1. F on N's site with added H near the interface of Al2O3 on GaN(0001), 6.2 Å into the GaN from interface 1, the Ga face, (0001), of GaN against Al2O3: HSE06 (remark: one site in one model; a metastable level; its depth differs with its charge; this method missed its lab check) transition level above valence band of GaN (+3/+2) 2.53 eV, transition level above valence band of GaN (+2/+1) 0.15 eV
2. O vacancy with 2 N in place of 2 O beside it near the interface of Al2SiO5 on GaN(0001), 0.8 Å from the Ga-face GaN (0001) interface (interface 1) into the amorphous Al2SiO5: TASK (remark: one site in one model; a metastable level in HSE06; includes a wider rearrangement of the stack; its depth differs with its charge; the same calculation in HSE06 missed its lab check) transition level above valence band of GaN (+1/0) 0.02 eV
3. near-interface H interstitial at SiO2 on GaN(1-100), on the a-SiO2 side, 0.1 Å from interface 1, bonds: 1 O at charge +1, 1 Si at charge -1: HSE06 (remark: one site in one model; a metastable level; the H stays a proton, with its electrons on the stack's own atoms; this method missed its lab check) transition level above valence band of GaN (0/-1) 2.47 eV, transition level below conduction band of GaN (0/-1) 0.74 eV, transition level above valence band of amorphous SiO2 (0/-1) 3.36 eV, transition level below conduction band of amorphous SiO2 (0/-1) 4.11 eV
4. a Ga vacancy near the interface of HfO2 on GaN(0001), 0.9 Å into the GaN from interface 1, the Ga face, (0001), of GaN against HfO2, at a site bonded to 3 N + 1 O: TASK (remark: one site in one model; a metastable level in HSE06; the same calculation in HSE06 missed its lab check) transition level above valence band of GaN (-1/-2) 1.08 eV
5. gallium dangling bond back-bonded to three N atoms with an O atom added, near the interface of Si3N4 on the polar faces of GaN, depth 0.6 Å in the GaN, Ga-polar (0001) face against Si3N4, interface 1: HISS (remark: one site in one model; a metastable level in HSE06; the glass itself may hold the carrier; a lower structure may be missing; the passivant also bonds to other atoms; the defect moves or rebonds away from this site; the same calculation in HSE06 missed its lab check) transition level above valence band of GaN (0/-1) 0.78 eV
6. Ga vacancy point defect near the junction of GaN(0001) and Al0.5Ga0.5N lattice-coherent with it in the plane, in Al0.5Ga0.5N, 4.1 Å from interface 1 (GaN (0001), Ga face, against Al0.5Ga0.5N), 4 N first neighbours: HSE06 (remark: one site in one model; a metastable level; the defect moves or rebonds away from this site; a broken-symmetry spin state; this method missed its lab check) transition level above valence band of GaN (+2/+1) 0.36 eV, transition level below conduction band of GaN (+2/+1) 2.85 eV, transition level above valence band of Al0.5Ga0.5N (+2/+1) 0.63 eV, transition level below conduction band of Al0.5Ga0.5N (+2/+1) 3.52 eV
7. Al vacancy near the interface of Al0.25Ga0.75N strained in-plane to the GaN(0001) lattice, Al0.25Ga0.75N side of interface 2, which is the N-polar (000-1) face of GaN, 1.0 Å in, 4 N nearest neighbours: TASK (remark: one site in one model; a metastable level in HSE06; the defect moves or rebonds away from this site; the same calculation in HSE06 missed its lab check) transition level above valence band of GaN (+3/+2) 0.65 eV